First-principles data

nitrogen incorporated in place of oxygen in a low-density amorphous InGaZnO₄ network (mass density 5.24 g/cm³), on a threefold-coordinated O site with Ga (1.86, 1.88 Å) and Zn (2.04 Å) neighbors in the pristine host by HSE06 (relaxed in HSE06) (remark: a learned potential made the glass; not checked against measurements, and a related check on crystals missed; one site in one model) → reaction energy ΔE for V_O (charge 0) + ½N₂ → filled site (charge -1) with EF at the conduction band minimum (negative if favourable) -0.34 eV, reaction energy ΔE for V_O (charge +2) + ½N₂ → filled site (charge -1) with EF at the conduction band minimum (negative if favourable) 0.04 eV
fluorine substituting for oxygen in amorphous gallium zinc oxide with Ga:Zn = 1:5, 4-fold O site, pre-defect Zn–O distances 1.89/1.94/1.96/2.19 Å by DD-PBE0 (remark: a learned potential made the glass; not checked against measurements; one site in one model) → reaction energy ΔE for V_O (charge 0) + ½F₂ → filled site (charge +1) with EF at the conduction band minimum (negative if favourable) -3.29 eV, reaction energy ΔE for V_O (charge +2) + ½F₂ → filled site (charge +1) with EF at the conduction band minimum (negative if favourable) -4.92 eV
nitrogen-on-oxygen substitutional defect in amorphous indium-gallium-zinc oxide (In:Ga:Zn molar ratio of 3:1:1), on a threefold-coordinated O site with Ga (1.85, 1.95 Å) and In (2.16 Å) neighbors in the pristine host by r2SCAN (remark: a learned potential made the glass; not checked against measurements, and a related check on crystals missed; one site in one model; in a larger cell the conduction band may take its electrons) → reaction energy ΔE for V_O (charge 0) + ½N₂ → filled site (charge -1) with EF at the conduction band minimum (negative if favourable) 0.92 eV, reaction energy ΔE for V_O (charge +2) + ½N₂ → filled site (charge -1) with EF at the conduction band minimum (negative if favourable) 3.55 eV
fluorine substituting for oxygen in amorphous indium gallium oxide with In:Ga = 1:5, site: O, original bonds: O–Ga 1.80 Å, O–Ga 1.85 Å, O–Ga 1.95 Å by HISS (remark: a learned potential made the glass; not checked against measurements; one site in one model) → reaction energy ΔE for V_O (charge 0) + ½F₂ → filled site (charge +1) with EF at the conduction band minimum (negative if favourable) -3.59 eV, reaction energy ΔE for V_O (charge +2) + ½F₂ → filled site (charge +1) with EF at the conduction band minimum (negative if favourable) -6.41 eV
fluorine-on-oxygen substitutional defect in amorphous indium-gallium-zinc oxide (In:Ga:Zn molar ratio of 1:1:2), on a threefold-coordinated O site with Ga (1.79, 1.85 Å) and Zn (1.94 Å) neighbors in the pristine host by HSE06 (relaxed in HSE06) (remark: a learned potential made the glass; not checked against measurements; one site in one model) → reaction energy ΔE for V_O (charge 0) + ½F₂ → filled site (charge +1) with EF at the conduction band minimum (negative if favourable) -3.63 eV
chlorine-on-oxygen substitutional defect in amorphous indium-gallium-zinc oxide (In:Ga:Zn molar ratio of 2:3:1), on a threefold-coordinated O site with Ga (1.85, 2.02 Å) and In (2.09 Å) neighbors in the pristine host by DD-PBE0 (remark: a learned potential made the glass; not checked against measurements; one site in one model) → reaction energy ΔE for V_O (charge 0) + ½Cl₂ → filled site (charge +1) with EF at the conduction band minimum (negative if favourable) -1.17 eV, reaction energy ΔE for V_O (charge +2) + ½Cl₂ → filled site (charge +1) with EF at the conduction band minimum (negative if favourable) -1.68 eV
fluorine substituting for oxygen in amorphous indium gallium oxide with In:Ga = 3:1, site: O, original bonds: O–In 2.06 Å, O–In 2.07 Å, O–In 2.10 Å by HSE06 (remark: a learned potential made the glass; not checked against measurements; one site in one model) → reaction energy ΔE for V_O (charge 0) + ½F₂ → filled site (charge +1) with EF at the conduction band minimum (negative if favourable) -4.72 eV, reaction energy ΔE for V_O (charge +2) + ½F₂ → filled site (charge +1) with EF at the conduction band minimum (negative if favourable) -4.07 eV
fluorine-on-oxygen substitutional defect in amorphous indium-gallium-zinc oxide (In:Ga:Zn molar ratio of 10:1:1), 4-fold O site, pre-defect In–O distances 2.11/2.18/2.20/2.44 Å by HSE06 (remark: a learned potential made the glass; not checked against measurements; one site in one model) → reaction energy ΔE for V_O (charge 0) + ½F₂ → filled site (charge +1) with EF at the conduction band minimum (negative if favourable) -4.92 eV, reaction energy ΔE for V_O (charge +2) + ½F₂ → filled site (charge +1) with EF at the conduction band minimum (negative if favourable) -4.31 eV
fluorine-on-oxygen substitutional defect in amorphous indium-gallium-zinc oxide (In:Ga:Zn molar ratio of 1:3:6), O site originally coordinated by Ga (1.83 Å) and three Zn (1.94, 1.94 and 2.40 Å) by DD-PBE0 (remark: a learned potential made the glass; not checked against measurements; one site in one model) → reaction energy ΔE for V_O (charge 0) + ½F₂ → filled site (charge +1) with EF at the conduction band minimum (negative if favourable) -3.60 eV, reaction energy ΔE for V_O (charge +2) + ½F₂ → filled site (charge +1) with EF at the conduction band minimum (negative if favourable) -5.00 eV